Simulation summary

optB88-vdW gives PtNiCo2Ge2Si2 (space group #25) (1 + 1 superlattice) (remark: doubtful: it includes the strain energy of another functional's geometry) a formation enthalpy of -0.15 eV/atom. HSEsol predicts that a 2D form of indium monoselenide has a CBM depth below vacuum of 4.21 eV. DFT (PBE) predicts that ordered Hg0.5Zn0.5Se0.5Te0.5 (space group #156) has a computed electronic band gap of 0.00 eV. DFT-LDA predicts that WHfS2Se2 (space group #156) (1 + 1 superlattice) has a computed electronic band gap of 0.00 eV. rev-vdW-DF2 predicts that a 2D form of GeBrI (remark: doubtful) has a CBM depth below vacuum of 4.28 eV. DFT (PBEsol) predicts that ordered NbAs0.5P0.5 (space group #25) (1 + 1 superlattice) has a V/N of 16.3 Å3/atom. HSE06@PBE predicts that Al2Ga2P2AsSb (space group C2) (1 + 1 superlattice) has a computed electronic band gap of 1.62 eV. DFT (PBEsol) predicts that Sc2AlInN4 (space group I-4m2) (1 + 1 superlattice) has a V/N of 11.0 Å3/atom.